Relaxed structures from a DFT study of these cases, among others:
- an antiparallel bilayer of H-WTe2 on HfS2 in AbC AcA stacking; sites lettered from the bottom, anions in capitals, strained to a common lattice
- an antiparallel bilayer of H-WTe2 on HfS2 in AbC BaB stacking; sites lettered from the bottom, anions in capitals, strained to a common lattice
- an antiparallel bilayer of H-WTe2 on HfS2 midway between AbC AcA and AbC BaB stacking; sites lettered from the bottom, anions in capitals, strained to a common lattice
- an antiparallel bilayer of H-WTe2 on HfS2 in AbC CbC stacking; sites lettered from the bottom, anions in capitals, strained to a common lattice
- an antiparallel bilayer of H-WTe2 on HfS2 sliding from AbC AcA to AbC BaB stacking; sites lettered from the bottom, anions in capitals, strained to a common lattice
- an antiparallel bilayer of H-WTe2 on HfS2 with its upper layer shifted 1/6 of the cell's long diagonal from AbC CbC stacking; sites lettered from the bottom, anions in capitals, strained to a common lattice
- an antiparallel bilayer of H-WTe2 on HfS2 with its upper layer shifted 5/12 of the cell's long diagonal from AbC CbC stacking; sites lettered from the bottom, anions in capitals, strained to a common lattice
- an antiparallel bilayer of H-WTe2 on HfS2 with its upper layer shifted 7/12 of the cell's long diagonal from AbC CbC stacking; sites lettered from the bottom, anions in capitals, strained to a common lattice

They can include metastable forms, forms that only their symmetry keeps from distorting, and reference structures, such as a clean host or a free molecule. Many lattices were held, and may come from another functional.

A free-standing sheet (1 Hf, 2 S, 2 Te and 1 W atoms), relaxed in r2SCAN+rVV10:
6
Lattice="3.1024 -1.7912 0 3.1024 1.7912 0 0 0 24" pbc="T T F"
S 0 0 6.825
Hf 2.068 0 8.283
S 4.137 0 9.743
Te 4.137 0 13.606
W 2.068 0 15.391
Te 4.137 0 17.175

A free-standing sheet (1 Hf, 2 S, 2 Te and 1 W atoms), relaxed in r2SCAN+rVV10 with the layers' lateral shift held:
6
Lattice="3.1024 -1.7912 0 3.1024 1.7912 0 0 0 24" pbc="T T F"
S 0.001 0 6.95
Hf 2.071 0 8.408
S 4.133 0 9.868
Te 5.174 0 13.481
W 3.102 0 15.266
Te 5.168 0 17.05

A free-standing sheet (1 Hf, 2 S, 2 Te and 1 W atoms), relaxed in r2SCAN+rVV10:
6
Lattice="3.1024 -1.7912 0 3.1024 1.7912 0 0 0 24" pbc="T T F"
S 0 0 7.118
Hf 2.068 0 8.575
S 4.137 0 10.039
Te 0 0 13.312
W 4.137 0 15.098
Te 0 0 16.881

A free-standing sheet (1 Hf, 2 S, 2 Te and 1 W atoms), relaxed in r2SCAN+rVV10 with the layers' lateral shift held:
6
Lattice="3.1024 -1.7912 0 3.1024 1.7912 0 0 0 24" pbc="T T F"
S 6.204 0 7.085
Hf 2.067 0 8.543
S 4.139 0 10.006
Te 0.515 0 13.345
W 4.653 0 15.13
Te 0.519 0 16.914

A free-standing sheet (1 Hf, 2 S, 2 Te and 1 W atoms), relaxed in r2SCAN+rVV10 with the layers' lateral shift held:
6
Lattice="3.1024 -1.7912 0 3.1024 1.7912 0 0 0 24" pbc="T T F"
S -0.001 0 7.04
Hf 2.067 0 8.497
S 4.138 0 9.96
Te 1.034 0 13.391
W 5.17 0 15.176
Te 1.035 0 16.961

A free-standing sheet (1 Hf, 2 S, 2 Te and 1 W atoms), relaxed in r2SCAN+rVV10 with the layers' lateral shift held:
6
Lattice="3.1024 -1.7912 0 3.1024 1.7912 0 0 0 24" pbc="T T F"
S 0 0 7.033
Hf 2.068 0 8.49
S 4.137 0 9.953
Te 1.552 0 13.397
W 5.687 0 15.183
Te 1.551 0 16.967

A free-standing sheet (1 Hf, 2 S, 2 Te and 1 W atoms), relaxed in r2SCAN+rVV10:
6
Lattice="3.1024 -1.7912 0 3.1024 1.7912 0 0 0 24" pbc="T T F"
S 0 0 7.044
Hf 2.068 0 8.501
S 4.137 0 9.965
Te 2.068 0 13.386
W 0 0 15.172
Te 2.068 0 16.956

A free-standing sheet (1 Hf, 2 S, 2 Te and 1 W atoms), relaxed in r2SCAN+rVV10 with the layers' lateral shift held:
6
Lattice="3.1024 -1.7912 0 3.1024 1.7912 0 0 0 24" pbc="T T F"
S 6.204 0 6.932
Hf 2.067 0 8.39
S 4.139 0 9.851
Te 3.1 0 13.499
W 1.034 0 15.284
Te 3.105 0 17.068

A free-standing sheet (1 Hf, 2 S, 2 Te and 1 W atoms), relaxed in rev-vdW-DF2:
6
Lattice="3.0931 -1.7858 0 3.0931 1.7858 0 0 0 24" pbc="T T F"
S 0 0 6.841
Hf 2.062 0 8.316
S 4.124 0 9.794
Te 4.124 0 13.547
W 2.062 0 15.354
Te 4.124 0 17.159

A free-standing sheet (1 Hf, 2 S, 2 Te and 1 W atoms), relaxed in rev-vdW-DF2 with the layers' lateral shift held:
6
Lattice="3.0931 -1.7858 0 3.0931 1.7858 0 0 0 24" pbc="T T F"
S 0.002 0 6.961
Hf 2.065 0 8.435
S 4.12 0 9.915
Te 5.158 0 13.427
W 3.093 0 15.234
Te 5.152 0 17.039

A free-standing sheet (1 Hf, 2 S, 2 Te and 1 W atoms), relaxed in rev-vdW-DF2:
6
Lattice="3.0931 -1.7858 0 3.0931 1.7858 0 0 0 24" pbc="T T F"
S 0 0 7.136
Hf 2.062 0 8.609
S 4.124 0 10.094
Te 0 0 13.251
W 4.124 0 15.059
Te 0 0 16.863

A free-standing sheet (1 Hf, 2 S, 2 Te and 1 W atoms), relaxed in rev-vdW-DF2 with the layers' lateral shift held:
6
Lattice="3.0931 -1.7858 0 3.0931 1.7858 0 0 0 24" pbc="T T F"
S 6.185 0 7.1
Hf 2.06 0 8.573
S 4.127 0 10.058
Te 0.514 0 13.287
W 4.639 0 15.095
Te 0.518 0 16.899

A free-standing sheet (1 Hf, 2 S, 2 Te and 1 W atoms), relaxed in rev-vdW-DF2 with the layers' lateral shift held:
6
Lattice="3.0931 -1.7858 0 3.0931 1.7858 0 0 0 24" pbc="T T F"
S 6.186 0 7.054
Hf 2.06 0 8.527
S 4.126 0 10.01
Te 1.03 0 13.333
W 5.155 0 15.141
Te 1.032 0 16.946

A free-standing sheet (1 Hf, 2 S, 2 Te and 1 W atoms), relaxed in rev-vdW-DF2 with the layers' lateral shift held:
6
Lattice="3.0931 -1.7858 0 3.0931 1.7858 0 0 0 24" pbc="T T F"
S 0 0 7.045
Hf 2.062 0 8.517
S 4.124 0 10.002
Te 1.547 0 13.342
W 5.67 0 15.15
Te 1.546 0 16.955

A free-standing sheet (1 Hf, 2 S, 2 Te and 1 W atoms), relaxed in rev-vdW-DF2:
6
Lattice="3.0931 -1.7858 0 3.0931 1.7858 0 0 0 24" pbc="T T F"
S 0 0 7.057
Hf 2.062 0 8.529
S 4.124 0 10.015
Te 2.062 0 13.33
W 0 0 15.138
Te 2.062 0 16.943

A free-standing sheet (1 Hf, 2 S, 2 Te and 1 W atoms), relaxed in rev-vdW-DF2 with the layers' lateral shift held:
6
Lattice="3.0931 -1.7858 0 3.0931 1.7858 0 0 0 24" pbc="T T F"
S 6.185 0 6.941
Hf 2.061 0 8.414
S 4.126 0 9.895
Te 3.091 0 13.448
W 1.031 0 15.255
Te 3.095 0 17.06

A free-standing sheet (1 Hf, 2 S, 2 Te and 1 W atoms), relaxed in optB86b-vdW:
6
Lattice="3.0895 -1.7837 0 3.0895 1.7837 0 0 0 24" pbc="T T F"
S 0 0 6.836
Hf 2.06 0 8.313
S 4.119 0 9.793
Te 4.119 0 13.551
W 2.06 0 15.358
Te 4.119 0 17.164

A free-standing sheet (1 Hf, 2 S, 2 Te and 1 W atoms), relaxed in optB86b-vdW with the layers' lateral shift held:
6
Lattice="3.0895 -1.7837 0 3.0895 1.7837 0 0 0 24" pbc="T T F"
S 0.002 0 6.956
Hf 2.062 0 8.432
S 4.115 0 9.914
Te 5.152 0 13.43
W 3.09 0 15.238
Te 5.146 0 17.044

A free-standing sheet (1 Hf, 2 S, 2 Te and 1 W atoms), relaxed in optB86b-vdW:
6
Lattice="3.0895 -1.7837 0 3.0895 1.7837 0 0 0 24" pbc="T T F"
S 0 0 7.13
Hf 2.06 0 8.605
S 4.119 0 10.092
Te 0 0 13.255
W 4.119 0 15.064
Te 0 0 16.869

A free-standing sheet (1 Hf, 2 S, 2 Te and 1 W atoms), relaxed in optB86b-vdW with the layers' lateral shift held:
6
Lattice="3.0895 -1.7837 0 3.0895 1.7837 0 0 0 24" pbc="T T F"
S 6.178 0 7.095
Hf 2.058 0 8.57
S 4.122 0 10.056
Te 0.513 0 13.29
W 4.634 0 15.099
Te 0.517 0 16.904

A free-standing sheet (1 Hf, 2 S, 2 Te and 1 W atoms), relaxed in optB86b-vdW with the layers' lateral shift held:
6
Lattice="3.0895 -1.7837 0 3.0895 1.7837 0 0 0 24" pbc="T T F"
S 6.178 0 7.048
Hf 2.058 0 8.523
S 4.122 0 10.008
Te 1.029 0 13.338
W 5.149 0 15.146
Te 1.031 0 16.952

A free-standing sheet (1 Hf, 2 S, 2 Te and 1 W atoms), relaxed in optB86b-vdW with the layers' lateral shift held:
6
Lattice="3.0895 -1.7837 0 3.0895 1.7837 0 0 0 24" pbc="T T F"
S 0 0 7.039
Hf 2.059 0 8.513
S 4.12 0 10
Te 1.545 0 13.346
W 5.664 0 15.155
Te 1.545 0 16.961

A free-standing sheet (1 Hf, 2 S, 2 Te and 1 W atoms), relaxed in optB86b-vdW:
6
Lattice="3.0895 -1.7837 0 3.0895 1.7837 0 0 0 24" pbc="T T F"
S 0 0 7.051
Hf 2.06 0 8.525
S 4.119 0 10.012
Te 2.06 0 13.334
W 0 0 15.143
Te 2.06 0 16.949

A free-standing sheet (1 Hf, 2 S, 2 Te and 1 W atoms), relaxed in optB86b-vdW with the layers' lateral shift held:
6
Lattice="3.0895 -1.7837 0 3.0895 1.7837 0 0 0 24" pbc="T T F"
S 6.178 0 6.936
Hf 2.059 0 8.412
S 4.122 0 9.894
Te 3.087 0 13.45
W 1.03 0 15.259
Te 3.092 0 17.064

A free-standing sheet (1 Hf, 2 S, 2 Te and 1 W atoms), relaxed in LDA:
6
Lattice="3.0452 -1.7581 0 3.0452 1.7581 0 0 0 24" pbc="T T F"
S 0 0 6.904
Hf 2.03 0 8.369
S 4.06 0 9.839
Te 4.06 0 13.514
W 2.03 0 15.306
Te 4.06 0 17.096

A free-standing sheet (1 Hf, 2 S, 2 Te and 1 W atoms), relaxed in LDA with the layers' lateral shift held:
6
Lattice="3.0452 -1.7581 0 3.0452 1.7581 0 0 0 24" pbc="T T F"
S 0.001 0 7.037
Hf 2.033 0 8.502
S 4.056 0 9.974
Te 5.078 0 13.38
W 3.046 0 15.173
Te 5.072 0 16.963

A free-standing sheet (1 Hf, 2 S, 2 Te and 1 W atoms), relaxed in LDA:
6
Lattice="3.0452 -1.7581 0 3.0452 1.7581 0 0 0 24" pbc="T T F"
S 0 0 7.232
Hf 2.03 0 8.696
S 4.06 0 10.176
Te 0 0 13.182
W 4.06 0 14.976
Te 0 0 16.766

A free-standing sheet (1 Hf, 2 S, 2 Te and 1 W atoms), relaxed in LDA with the layers' lateral shift held:
6
Lattice="3.0452 -1.7581 0 3.0452 1.7581 0 0 0 24" pbc="T T F"
S 6.089 0 7.194
Hf 2.027 0 8.658
S 4.064 0 10.136
Te 0.505 0 13.22
W 4.567 0 15.015
Te 0.51 0 16.804

A free-standing sheet (1 Hf, 2 S, 2 Te and 1 W atoms), relaxed in LDA with the layers' lateral shift held:
6
Lattice="3.0452 -1.7581 0 3.0452 1.7581 0 0 0 24" pbc="T T F"
S -0.001 0 7.138
Hf 2.028 0 8.601
S 4.063 0 10.078
Te 1.014 0 13.277
W 5.075 0 15.072
Te 1.017 0 16.862

A free-standing sheet (1 Hf, 2 S, 2 Te and 1 W atoms), relaxed in LDA with the layers' lateral shift held:
6
Lattice="3.0452 -1.7581 0 3.0452 1.7581 0 0 0 24" pbc="T T F"
S 0 0 7.121
Hf 2.029 0 8.583
S 4.061 0 10.061
Te 1.523 0 13.295
W 5.583 0 15.089
Te 1.523 0 16.879

A free-standing sheet (1 Hf, 2 S, 2 Te and 1 W atoms), relaxed in LDA:
6
Lattice="3.0452 -1.7581 0 3.0452 1.7581 0 0 0 24" pbc="T T F"
S 0 0 7.13
Hf 2.03 0 8.592
S 4.06 0 10.07
Te 2.03 0 13.286
W 0 0 15.08
Te 2.03 0 16.87

A free-standing sheet (1 Hf, 2 S, 2 Te and 1 W atoms), relaxed in LDA with the layers' lateral shift held:
6
Lattice="3.0452 -1.7581 0 3.0452 1.7581 0 0 0 24" pbc="T T F"
S 6.09 0 7.007
Hf 2.03 0 8.471
S 4.061 0 9.944
Te 3.044 0 13.41
W 1.015 0 15.203
Te 3.047 0 16.993

A free-standing sheet (1 Hf, 2 S, 2 Te and 1 W atoms), relaxed in r2SCAN+rVV10 with the layers' lateral shift held:
6
Lattice="3.1024 -1.7912 0 3.1024 1.7912 0 0 0 24" pbc="T T F"
S 3.102 1.789 7.003
Hf 2.067 -0.001 8.46
S 4.138 0.003 9.922
Te 1.034 0.445 13.427
W 5.17 0.448 15.213
Te 1.035 0.451 16.997
